Calculated properties

r2SCAN meta-GGA run on SnAuPdSb (space group P3m1) finished: lattice constant a = 4.240 Å, lattice constant c = 5.592 Å, density = 10.37 g/cm³, mean distance to the nearest neighbour = 2.769 Å, shortest distance between two atoms = 2.762 Å
r2SCAN meta-GGA run on V (space group Im-3m), Y_V, on 1 of 32 sublattice sites finished: lattice constant a = 3.014 Å, mean distance from the doped site to its 8 nearest neighbours = 2.765 Å, change in volume per atom = 2.851 %
r2SCAN meta-GGA run on Zn3CdSeTe3 (space group R3m), Ga_Cd, on 1 of 4 sublattice sites finished: lattice constant a = 4.329 Å, lattice constant c = 42.30 Å, mean distance from the doped site to its 4 nearest neighbours = 2.644 Å, change in volume per atom = -0.117 %
r2SCAN meta-GGA run on Mg2SrBaSi2 (space group P4mm) finished: lattice constant a = 4.592 Å, lattice constant c = 7.723 Å
r2SCAN meta-GGA run on Ga2Al2BAs5 (space group R3m), Sn substituting for Al (site 2 of 2), 1 in 8 finished: lattice constant a = 3.923 Å, lattice constant c = 48.13 Å, mean distance from the doped site to its 4 nearest neighbours = 2.591 Å, change in volume per atom = 1.557 %
r2SCAN meta-GGA run on Pd5Ir (space group P-6m2) finished: lattice constant a = 2.743 Å, lattice constant c = 13.66 Å, density = 13.52 g/cm³, mean distance to the nearest neighbour = 2.732 Å, shortest distance between two atoms = 2.721 Å
r2SCAN meta-GGA run on AuCs4HCl2 (space group P2/m), O_Cl (site 1 of 2), on 1 of 8 sublattice sites finished: lattice constant a = 8.504 Å, lattice constant b = 4.872 Å, lattice constant c = 8.557 Å, mean distance from the doped site to its 6 nearest neighbours = 3.279 Å, change in volume per atom = -1.680 %
DFT (PBEsol) run on GaNiFeNb (space group F-43m) finished: lattice constant a = 5.907 Å